| compound | space group | theory | result |
|---|---|---|---|
| BaAg2BS4 | I-42m, No. 121 | r2SCAN | wavelength (dip in reflectance) 600 nm; reflectance (dip in reflectance) 8 % |
| Na2EuGe6O14 | C2, No. 5 | r2SCAN | nearest neighbours (Ge–O) 1.69 Å; nearest neighbours (Na–O) 2.44 Å; nearest neighbours (Eu–O) 2.49 Å |
| ScHf3C2Se2 | P3m1, No. 156 | r2SCAN | interband ε2 (3 eV) 9.8; interband ε2 (5 eV) 10 |
| PuTcB2 | Pnma | r2SCAN | nearest neighbours (B–B) 1.79 Å; nearest neighbours (Tc–B) 2.27 Å; nearest neighbours (Pu–B) 2.65 Å |